Simulation summary

crystal; space group; system; functional; strain normal to the (0001) plane [%]
InAlSn2O6; R3; +0.5% biaxial strain in the (0001) plane; PBEsol; -0.515
MoSeTe; P-6m2; +1% biaxial strain in the (0001) plane; rev-vdW-DF2; -0.481
CoPtCu; P3m1; +0.8% biaxial strain in the (0001) plane; PBEsol; -0.619
WMo2ReS8; P-6m2; +1.2% biaxial strain in the (0001) plane; PBE+D3(BJ); -0.527
rhombohedral scandium aluminum nitride (Sc₃Al₂N₅); R-3m, rhombohedral; (0001) in-plane biaxial strain of -1.5%; PBE; 0.521
trigonal calcium manganese arsenide (CaMn₂As₂); P-3m1, trigonal; (0001) in-plane biaxial strain of +1%; PBE; -0.524
trigonal Hf-Zr-Ti-W compound HfZrTi₂W₈; P3m1, trigonal; (0001) in-plane biaxial strain of +2.4%; PBE; -2.067
rhombohedral manganese tin nitride (Mn₃SnN); R-3m, rhombohedral; (0001) in-plane biaxial strain of +1%; PBE; -0.529
rhombohedral As1 Ga1 In1 Sb1; R3m, rhombohedral; (0001) in-plane biaxial strain of -4.5%; PBE; 2.936
Ga4TeSe3; P3m1; -3% biaxial strain in the (0001) plane; PBE+D3(BJ); 1.538
VSn4S9Se; P3m1; -1.2% biaxial strain in the (0001) plane; PBE+D3(BJ); 1.048
beta-silicon nitride; P6₃/m, hexagonal; (0001) in-plane biaxial strain of +1.5%; PBE; -0.553
benitoite-type barium zirconium silicate; -; (0001) in-plane biaxial strain of -4.5%; PBE; 3.944
hexagonal iron niobium selenide (FeNbSe₄); P-6m2, hexagonal; (0001) in-plane biaxial strain of -1.2%; rev-vdW-DF2; 0.655
rhombohedral tantalum niobium carbide (Ta₄Nb₃C₇); R-3m, rhombohedral; (0001) in-plane biaxial strain of -2%; PBE; 1.421
Y3TiO6; P-62m; +1.5% biaxial strain in the (0001) plane; r2SCAN; -1.122
4H-zinc sulfide; -; (0001) in-plane biaxial strain of +0.75%; PBEsol; -0.488
trigonal C2 Ge1 Si2 Sn1; P3m1, trigonal; (0001) in-plane biaxial strain of +3.6%; PBEsol; -1.344
trigonal S2 Se2 Ti1 Zr1; P3m1, trigonal; (0001) in-plane biaxial strain of -0.5%; PBE+D3(BJ); 0.229
hexagonal tungsten molybdenum selenide (WMoSe₄); P-6m2, hexagonal; (0001) in-plane biaxial strain of +1.2%; PBE+D3(BJ); -0.462
rhombohedral sodium tin arsenide (NaSn₂As₂); R-3m, rhombohedral; (0001) in-plane biaxial strain of -1.5%; r2SCAN; 0.818
hexagonal lanthanum ruthenium silicide (LaRu₃Si₂); P6/mmm, hexagonal; (0001) in-plane biaxial strain of +2.4%; PBEsol; -3.853
GdCu5; P6/mmm; -1% biaxial strain in the (0001) plane; PBEsol; 0.923
β-germanium nitride; P6₃/m, hexagonal; (0001) in-plane biaxial strain of -1.5%; PBEsol; 0.800